Relaxed structures from a DFT study of Cd on In's site at the P core of the 30° Shockley partial in InP (F-43m)

They can include metastable forms and reference structures, such as a clean host or a free molecule. Learned potentials proposed many of the starting structures, and made any amorphous part.

The defect in the dipole's cell (CdIn287P288, charge +1), relaxed in r2SCAN:
576
Lattice="22.3452 -20.4671 0.9988 21.172 20.4671 -0.9253 0 0 16.707" pbc="T T T"
P 13.007 9.784 -0.404
P 27.514 9.781 -0.251
In 15.432 10.627 -0.283
In 29.91 10.645 -0.342
P 15.465 13.197 -0.263
P 17.891 6.38 -0.231
P 25.142 6.373 -0.188
In 20.306 7.221 -0.189
In 27.54 7.232 -0.239
P 20.284 9.779 -0.21
In 22.695 10.627 -0.201
P 22.7 13.183 -0.166
In 17.892 14.038 -0.182
In 25.107 14.037 -0.197
P 22.808 2.965 -0.102
In 25.204 3.821 -0.116
P 17.963 16.6 -0.096
P 25.131 16.59 -0.115
In 20.391 17.469 -0.068
In 15.818 0.416 0.042
In 22.942 0.413 0.032
P 13.502 -0.5 0.127
In 13.559 -3.015 0.309
In 27.98 -2.999 0.261
P 30.526 -7.24 0.4
P 32.978 -3.765 0.405
In 11.178 -6.55 0.487
In 32.947 -6.354 0.498
P 11.233 -4.046 0.508
P 8.741 -7.286 0.621
In 6.352 -3.004 0.74
In 35.419 -2.935 0.836
P 6.374 -0.446 0.889
In 4.052 0.469 0.995
P 42.936 -0.437 1.079
In 40.545 0.429 1.135
P 35.589 -0.386 1.217
P 4.407 3.003 1.24
In 6.87 3.822 1.298
P 6.923 6.382 1.42
In 35.926 3.906 1.509
P 35.974 6.448 1.553
In 9.363 7.195 1.611
P 9.96 -0.645 1.673
P 11.886 2.908 1.697
P 33.522 3.133 1.699
In 31.137 7.307 1.721
P 31.132 9.843 1.736
In 11.795 10.656 1.666
In 14.292 3.808 1.825
P 14.241 6.373 1.757
P 28.761 6.392 1.841
In 16.662 7.219 1.845
P 16.652 9.782 1.815
In 26.309 10.631 1.845
In 28.809 3.839 1.924
P 21.524 6.375 1.907
In 23.931 7.223 1.901
P 23.904 9.778 1.885
In 19.072 10.627 1.876
P 19.092 13.188 1.909
P 26.305 13.182 1.878
In 21.508 14.042 1.93
P 31.261 -0.46 2.035
P 19.181 2.974 1.951
P 26.423 2.968 1.975
In 21.588 3.819 1.976
P 21.566 16.601 2.017
In 23.98 17.468 1.996
P 24.169 -0.446 2.128
In 12.253 0.389 2.119
In 19.352 0.425 2.14
In 26.556 0.417 2.113
In 21.941 -16.618 2.237
P 16.96 -0.427 2.185
P 19.526 -17.483 2.28
P 22.007 -14.062 2.328
In 24.427 -13.214 2.336
In 21.993 -6.392 2.341
P 21.926 -3.839 2.266
In 17.102 -2.976 2.302
In 24.334 -2.997 2.28
In 33.5 0.667 2.33
In 17.209 -13.18 2.391
P 24.445 -10.654 2.37
P 17.204 -10.633 2.421
In 19.614 -9.787 2.372
In 26.867 -9.817 2.417
P 26.854 -7.255 2.389
P 19.583 -7.235 2.356
P 14.717 -3.858 2.416
P 29.227 -3.85 2.373
In 31.64 -2.97 2.419
In 14.758 -6.402 2.451
In 29.273 -6.412 2.468
In 9.965 -3.102 2.492
P 31.726 -10.691 2.563
In 12.377 -9.804 2.568
P 12.36 -7.263 2.611
P 34.165 -7.229 2.61
In 7.535 -6.436 2.718
In 36.598 -6.409 2.816
P 7.558 -3.891 2.781
In 7.823 0.413 2.818
P 36.661 -3.842 2.899
In 39.11 -3.012 3
P 2.959 -0.439 3.099
In 0.578 0.436 3.142
P 39.359 -0.459 3.21
In 36.977 0.386 3.291
P 8.131 2.921 3.377
P 37.101 2.964 3.55
In 10.596 3.709 3.725
P 10.583 6.3 3.721
In 34.778 7.286 3.659
In 32.377 3.999 3.82
P 32.351 6.52 3.802
In 12.999 7.197 3.827
P 13.006 9.777 3.772
In 29.924 10.668 3.838
P 17.885 6.372 3.948
In 27.551 7.244 3.931
P 27.526 9.796 3.925
In 15.431 10.623 3.894
P 15.459 13.191 3.912
P 15.523 2.965 3.959
P 30.042 2.971 3.987
In 17.945 3.811 4.023
P 25.152 6.38 3.989
In 20.301 7.22 3.988
P 20.285 9.78 3.967
In 22.698 10.633 3.975
P 22.714 13.193 4.01
In 17.885 14.032 3.999
In 25.125 14.054 3.979
P 22.817 2.97 4.074
In 25.213 3.826 4.056
P 17.949 16.594 4.091
P 25.188 16.614 4.06
In 20.373 17.46 4.115
P 27.745 -0.454 4.228
P 20.594 -0.437 4.218
In 15.66 0.418 4.23
In 22.981 0.42 4.213
In 30.125 0.396 4.167
P 23.129 -17.475 4.323
In 25.556 -16.614 4.333
In 18.325 -16.619 4.377
P 25.629 -14.057 4.43
In 20.806 -13.204 4.422
P 23.208 -7.243 4.436
In 18.382 -6.389 4.45
P 18.325 -3.839 4.382
P 25.563 -3.85 4.386
In 20.722 -2.988 4.352
In 27.975 -3.001 4.433
P 13.223 -0.437 4.363
P 18.394 -14.061 4.463
In 28.058 -13.217 4.497
P 28.091 -10.652 4.517
P 20.815 -10.647 4.458
In 16.009 -9.792 4.524
In 23.231 -9.801 4.454
P 15.982 -7.249 4.521
In 25.626 -6.408 4.465
In 13.482 -2.982 4.475
P 13.607 -10.646 4.621
In 30.519 -9.808 4.63
P 30.532 -7.23 4.572
P 32.989 -3.736 4.555
In 11.119 -6.351 4.675
In 32.95 -6.329 4.665
P 11.064 -3.769 4.7
P 8.736 -7.253 4.801
In 6.437 -3.002 4.909
In 35.459 -2.984 4.996
P 6.721 -0.442 5.009
In 4.283 0.426 5.137
In 33.601 0.66 5.139
P 42.887 -0.447 5.277
In 40.511 0.432 5.334
P 35.844 -0.473 5.428
P 4.443 2.982 5.406
In 6.889 3.81 5.459
P 6.932 6.375 5.582
In 35.964 3.917 5.651
P 35.987 6.457 5.73
In 9.367 7.193 5.78
In 11.794 10.658 5.838
P 11.838 2.884 5.914
P 33.581 3.108 5.872
P 14.229 6.353 5.941
In 31.138 7.311 5.903
P 31.133 9.846 5.917
In 14.272 3.784 6.025
In 28.814 3.841 6.048
P 28.762 6.395 6.014
In 16.654 7.209 6.023
P 16.648 9.775 5.992
In 26.308 10.629 6.019
P 19.19 2.975 6.127
In 21.595 3.822 6.149
P 21.526 6.377 6.081
In 23.933 7.225 6.073
P 23.903 9.779 6.061
In 19.069 10.623 6.053
P 19.094 13.185 6.085
P 26.301 13.179 6.059
In 21.511 14.043 6.103
P 31.499 -0.375 6.247
P 26.428 2.971 6.151
P 21.573 16.602 6.187
In 23.987 17.478 6.158
P 16.976 -0.436 6.279
P 24.177 -0.443 6.325
In 19.366 0.425 6.274
In 26.563 0.42 6.306
In 21.933 -16.611 6.416
P 19.519 -17.479 6.452
P 22.005 -14.055 6.505
In 24.422 -13.199 6.514
P 24.448 -10.641 6.546
P 19.588 -7.233 6.543
In 21.998 -6.391 6.523
P 14.715 -3.856 6.535
P 21.934 -3.837 6.454
P 29.261 -3.82 6.538
In 17.105 -2.985 6.456
In 24.342 -2.995 6.461
In 17.222 -13.177 6.564
P 17.212 -10.631 6.608
In 19.62 -9.785 6.553
In 26.871 -9.802 6.596
P 26.867 -7.238 6.564
In 14.764 -6.404 6.604
In 29.288 -6.388 6.637
In 31.675 -2.917 6.574
In 12.108 0.398 6.55
P 31.728 -10.693 6.734
In 12.379 -9.809 6.7
P 12.364 -7.268 6.703
P 34.162 -7.227 6.778
In 7.532 -6.446 6.911
In 9.933 -3.099 6.926
In 36.601 -6.428 7
P 7.531 -3.903 7.002
P 36.663 -3.863 7.089
In 39.105 -3.01 7.188
P 2.995 -0.426 7.195
In 7.682 0.444 7.236
In 0.602 0.437 7.275
P 39.355 -0.456 7.433
In 37.001 0.465 7.49
P 8.092 2.964 7.577
P 9.935 -0.626 7.743
P 37.123 3.011 7.724
In 34.774 7.312 7.822
In 10.571 3.734 7.941
In 32.36 3.946 7.934
P 10.574 6.319 7.9
P 13.006 9.784 7.946
P 32.365 6.48 7.971
In 12.996 7.205 8.008
In 29.912 10.648 8.019
P 15.555 2.973 8.137
P 17.893 6.387 8.125
In 27.543 7.234 8.103
P 20.285 9.783 8.145
P 27.515 9.784 8.101
In 15.434 10.621 8.075
P 15.467 13.189 8.097
P 30.016 3.008 8.158
In 17.963 3.833 8.198
In 25.208 3.825 8.226
P 25.144 6.378 8.165
In 20.308 7.226 8.163
In 22.697 10.63 8.152
P 22.702 13.186 8.188
In 17.893 14.035 8.177
In 25.109 14.04 8.157
P 25.135 16.593 8.239
In 30.192 0.465 8.275
P 22.811 2.969 8.251
P 17.964 16.599 8.269
In 20.393 17.467 8.293
P 20.552 -0.429 8.398
P 27.821 -0.439 8.392
In 15.862 0.437 8.385
In 22.951 0.417 8.391
P 23.137 -17.474 8.491
In 25.566 -16.616 8.494
In 20.706 -2.981 8.528
P 13.525 -0.48 8.473
In 18.359 -16.604 8.56
P 18.404 -14.051 8.642
P 25.632 -14.058 8.595
In 20.816 -13.196 8.602
P 20.825 -10.641 8.637
In 23.24 -9.794 8.635
P 23.221 -7.237 8.615
In 18.369 -6.381 8.627
In 25.638 -6.397 8.642
P 18.303 -3.829 8.56
P 25.586 -3.837 8.563
In 13.557 -3.03 8.649
In 28.002 -2.994 8.599
In 28.064 -13.227 8.665
P 28.091 -10.658 8.69
In 15.995 -9.781 8.698
P 15.963 -7.233 8.698
P 30.526 -7.232 8.746
P 32.968 -3.755 8.727
P 13.58 -10.61 8.798
In 30.517 -9.811 8.801
In 11.182 -6.555 8.844
In 32.946 -6.351 8.839
P 11.232 -4.044 8.861
P 8.743 -7.282 8.979
In 6.355 -3.002 9.098
In 35.419 -3.021 9.159
P 6.399 -0.441 9.239
In 4.066 0.468 9.349
P 35.721 -0.455 9.531
P 42.948 -0.44 9.456
In 40.561 0.432 9.519
P 4.41 3.004 9.593
In 6.869 3.828 9.66
In 35.994 3.94 9.823
P 6.923 6.388 9.77
In 33.557 0.679 9.937
P 35.982 6.469 9.895
P 9.99 -0.629 9.986
P 33.572 3.16 10.048
In 9.361 7.206 9.961
In 11.796 10.657 10.016
P 11.89 2.915 10.064
P 14.244 6.379 10.114
In 31.147 7.293 10.07
P 31.138 9.832 10.093
In 14.299 3.816 10.197
In 28.794 3.857 10.234
P 28.762 6.405 10.191
In 16.665 7.222 10.204
P 16.654 9.785 10.174
P 23.905 9.784 10.238
In 19.074 10.628 10.232
In 26.311 10.636 10.197
P 26.31 13.188 10.231
P 19.183 2.978 10.308
P 26.421 2.971 10.323
In 21.589 3.825 10.327
P 21.524 6.38 10.259
In 23.93 7.23 10.251
P 19.095 13.189 10.266
In 21.511 14.042 10.286
P 21.571 16.601 10.375
In 23.986 17.469 10.354
P 16.961 -0.424 10.532
P 24.193 -0.439 10.482
P 31.394 -0.432 10.451
In 12.278 0.399 10.499
In 19.351 0.428 10.487
In 26.586 0.422 10.458
P 19.535 -17.478 10.637
In 21.951 -16.614 10.595
P 21.936 -3.832 10.622
In 24.345 -2.992 10.633
P 22.011 -14.057 10.683
In 17.224 -13.17 10.738
In 24.432 -13.208 10.692
P 24.451 -10.647 10.724
In 19.62 -9.781 10.726
P 19.589 -7.23 10.712
P 26.865 -7.242 10.743
In 22 -6.387 10.694
P 29.253 -3.828 10.723
In 17.101 -2.974 10.651
P 17.209 -10.626 10.775
In 26.873 -9.807 10.772
In 14.757 -6.396 10.799
In 29.287 -6.4 10.818
P 14.714 -3.85 10.762
In 9.976 -3.087 10.85
In 31.682 -2.994 10.779
P 31.725 -10.682 10.91
In 12.377 -9.8 10.921
P 12.358 -7.257 10.971
P 34.162 -7.227 10.956
In 7.539 -6.426 11.075
P 7.568 -3.88 11.134
In 36.597 -6.418 11.174
In 7.842 0.435 11.167
P 36.649 -3.843 11.259
In 39.098 -3.012 11.356
P 2.974 -0.439 11.456
In 0.592 0.437 11.509
P 39.298 -0.447 11.575
In 36.944 0.483 11.648
P 8.148 2.938 11.726
P 37.108 3.023 11.906
In 34.784 7.282 12.009
In 10.618 3.739 12.108
P 10.582 6.326 12.063
P 32.365 6.476 12.15
P 13.008 9.787 12.124
In 32.325 3.952 12.157
In 13.001 7.208 12.186
In 29.926 10.673 12.188
P 15.526 2.969 12.32
P 29.992 3.006 12.339
P 17.889 6.375 12.304
P 25.148 6.385 12.339
In 20.303 7.222 12.342
In 27.544 7.252 12.281
P 20.288 9.781 12.322
P 27.526 9.802 12.277
In 15.431 10.631 12.252
In 22.7 10.635 12.33
P 15.457 13.202 12.275
In 25.129 14.056 12.334
P 22.812 2.971 12.424
In 17.941 3.814 12.38
In 25.203 3.833 12.402
P 22.719 13.194 12.364
In 17.885 14.038 12.353
P 17.944 16.601 12.445
P 25.197 16.616 12.414
In 30.141 0.472 12.515
In 20.371 17.462 12.469
P 27.787 -0.451 12.574
P 20.584 -0.435 12.567
In 15.643 0.413 12.575
In 22.97 0.421 12.553
P 23.134 -17.474 12.681
In 18.358 -16.601 12.736
In 25.561 -16.614 12.69
P 18.317 -3.836 12.735
P 25.576 -3.841 12.74
In 20.716 -2.986 12.703
P 13.235 -0.415 12.708
P 25.632 -14.057 12.784
P 18.396 -14.047 12.819
In 20.812 -13.196 12.777
P 20.819 -10.64 12.813
In 23.235 -9.795 12.809
P 23.214 -7.237 12.791
In 18.377 -6.386 12.802
In 25.632 -6.402 12.82
In 27.993 -3.005 12.788
In 13.482 -2.94 12.818
In 28.061 -13.219 12.854
P 28.09 -10.653 12.871
In 16.006 -9.789 12.876
P 15.976 -7.244 12.872
P 30.525 -7.234 12.929
P 32.972 -3.766 12.928
P 13.603 -10.651 12.973
In 30.518 -9.813 12.984
In 32.948 -6.363 13.025
In 11.118 -6.325 13.034
P 11.063 -3.742 13.066
P 8.74 -7.248 13.154
In 6.446 -2.994 13.267
In 35.421 -3.009 13.35
P 6.743 -0.437 13.36
In 4.304 0.426 13.492
P 42.862 -0.443 13.627
P 35.695 -0.439 13.716
In 40.481 0.437 13.692
P 4.449 2.981 13.76
In 6.898 3.802 13.817
P 6.938 6.371 13.935
In 35.985 3.935 14.03
P 35.978 6.466 14.092
In 9.372 7.196 14.135
In 33.536 0.68 14.24
P 11.827 2.888 14.234
P 33.56 3.163 14.246
In 31.138 7.301 14.248
In 11.797 10.656 14.196
P 14.234 6.361 14.292
P 16.652 9.78 14.346
P 31.133 9.837 14.261
In 14.229 3.784 14.368
In 28.776 3.862 14.43
P 21.525 6.375 14.435
P 28.754 6.408 14.365
In 16.653 7.214 14.378
In 23.931 7.223 14.429
P 23.903 9.777 14.415
In 19.071 10.625 14.406
In 26.307 10.627 14.374
P 19.096 13.188 14.436
P 26.301 13.177 14.414
P 19.187 2.974 14.481
P 26.405 2.97 14.497
In 21.591 3.82 14.504
In 21.513 14.044 14.456
P 21.575 16.603 14.537
In 23.99 17.479 14.509
P 16.96 -0.431 14.635
P 31.364 -0.446 14.636
In 19.348 0.422 14.627
In 26.541 0.419 14.637
P 24.159 -0.447 14.66
P 19.516 -17.477 14.817
In 21.935 -16.612 14.774
P 21.927 -3.837 14.805
In 17.088 -2.978 14.808
In 24.335 -2.998 14.813
P 22.003 -14.056 14.86
In 17.219 -13.173 14.924
In 24.422 -13.202 14.869
P 24.446 -10.644 14.9
In 19.616 -9.783 14.907
P 19.582 -7.232 14.895
P 26.861 -7.244 14.921
In 21.993 -6.391 14.875
P 14.7 -3.847 14.885
P 29.245 -3.833 14.907
Cd 12.094 0.41 14.899
P 17.206 -10.627 14.961
In 26.87 -9.808 14.952
In 14.758 -6.391 14.956
In 29.283 -6.405 15.001
In 31.675 -3.004 14.979
P 31.728 -10.69 15.089
In 12.376 -9.808 15.053
P 12.361 -7.267 15.054
P 34.162 -7.229 15.141
In 7.53 -6.442 15.263
In 9.928 -3.049 15.304
In 36.592 -6.404 15.358
P 7.535 -3.904 15.357
P 36.637 -3.83 15.454
In 39.089 -3.006 15.538
P 2.995 -0.426 15.538
In 0.602 0.436 15.616
In 7.698 0.418 15.61
P 39.271 -0.445 15.767
In 36.901 0.465 15.894
P 8.092 2.952 15.932
P 9.94 -0.606 16.145
P 37.098 3.012 16.102
In 10.577 3.727 16.25
In 34.766 7.308 16.199
P 10.573 6.319 16.257
P 32.351 6.49 16.323
In 32.32 3.96 16.366
In 12.994 7.204 16.355
P 15.54 2.961 16.477
P 29.982 3.005 16.509
In 17.945 3.822 16.547
P 27.741 -0.452 16.731
P 20.542 -0.431 16.749
In 30.097 0.464 16.682
P 23.139 -17.476 16.845
In 25.568 -16.618 16.846
In 18.34 -16.607 16.921
P 25.634 -14.06 16.948
P 18.293 -3.828 16.911
P 25.568 -3.848 16.916
In 20.697 -2.982 16.879
P 18.395 -14.054 16.999
In 20.808 -13.2 16.957
In 28.068 -13.234 17.018
P 28.091 -10.665 17.045
P 20.819 -10.645 16.99
In 23.234 -9.8 16.988
P 15.956 -7.23 17.05
P 23.212 -7.244 16.967
In 18.363 -6.38 16.981
In 25.628 -6.406 16.997
In 15.99 -9.779 17.055
P 13.577 -10.614 17.151
In 30.518 -9.819 17.16
